Simulation summary

DFT-HSE06 gives BaI2 (P4/nmm) a calculated minimum direct energy gap of 3.75 eV. r2SCAN+U predicts that Mg₅V₃O₈ (P2) has a calculated minimum direct energy gap of 2.43 eV.